Calculated properties

compound & symmetry & case & theory & remark & result \\
\hline
CsCl-type iron monosilicide & - & biaxially strained by -2% in the (111) plane & LAK & - & D(E) averaged from about 0.2 eV below to about 0.2 eV above EF 0.202 states/eV per atom; average Fermi velocity 1.446 10⁵ m/s; E_strain 12.20 meV atom⁻¹; average in-plane normal stress (+ tensile, − compressive) -9.894 GPa \\
Ir3PtAl4 & Pmmm & - & HSE06 hybrid DFT & - & D(E) averaged from about 0.2 eV below to about 0.2 eV above EF 0.175 states/eV per atom \\
TaVB4 & P6/mmm & - & r2SCAN meta-GGA & - & D(E) averaged from about 0.2 eV below to about 0.2 eV above EF 0.372 states/eV per atom; modulus of rigidity (Hill average) 232.2 GPa; VRH-averaged elastic modulus E 555.0 GPa; stiffness matrix element C11 667.9 GPa; stiffness matrix element C12 133.2 GPa; stiffness matrix element C13 167.4 GPa \\
ScSbSe & P4/nmm & - & HISS+SOC & - & D(E) averaged from about 0.2 eV below to about 0.2 eV above EF 0.329 states/eV per atom \\
PdSi2 & Fm-3m & on the lattice of NiSi2 & r2SCAN meta-GGA & - & D(E) averaged from about 0.2 eV below to about 0.2 eV above EF 0.244 states/eV per atom; average Fermi velocity 6.196 10⁵ m/s \\
HfV2WN4 & Pmm2 & on the lattice of HfNb2WN4 & DFT (PBEsol) & - & D(E) averaged from about 0.2 eV below to about 0.2 eV above EF 0.441 states/eV per atom \\
W3Ta & Pm-3n & - & r2SCAN meta-GGA & doubtful & D(E) averaged from about 0.2 eV below to about 0.2 eV above EF 0.673 states/eV per atom \\
IrRh3 & Pm-3m & - & BLYP & - & D(E) averaged from about 0.2 eV below to about 0.2 eV above EF 1.284 states/eV per atom; average Fermi velocity 4.934 10⁵ m/s \\
PbZn4SeTe4 & I4/mmm & - & HSE06 hybrid DFT & - & D(E) averaged from about 0.2 eV below to about 0.2 eV above EF 0.311 states/eV per atom \\
Cr3Al & Pm-3n & - & r2SCAN meta-GGA & - & D(E) averaged from about 0.2 eV below to about 0.2 eV above EF 0.678 states/eV per atom \\
SrMgIrGa & R3m & using the SrMgNiGa cell parameters & rVV10 & - & D(E) averaged from about 0.2 eV below to about 0.2 eV above EF 0.550 states/eV per atom \\
CdSiN2 & R-3m & - & DFT (PBEsol) & - & D(E) averaged from about 0.2 eV below to about 0.2 eV above EF 0.203 states/eV per atom; average Fermi velocity 2.523 10⁵ m/s \\
Nb3V2Cr & Cmmm & biaxially strained by +3.6% in the (001) plane & vdW-DF3-opt2 & - & D(E) averaged from about 0.2 eV below to about 0.2 eV above EF 1.437 states/eV per atom \\
Rh3PtAl4 & P4/mmm & - & LAK & - & D(E) averaged from about 0.2 eV below to about 0.2 eV above EF 0.391 states/eV per atom \\
Zr3Cu2 & I4/mmm & at 4 GPa & r2SCAN meta-GGA & - & D(E) averaged from about 0.2 eV below to about 0.2 eV above EF 0.710 states/eV per atom \\
LaPtGe3 & I4mm & +1.5% uniaxial strain along [001] & HSE12s & - & D(E) averaged from about 0.2 eV below to about 0.2 eV above EF 0.192 states/eV per atom; E_strain 1.762 meV atom⁻¹; uniaxial normal stress (compression negative) 1.790 GPa \\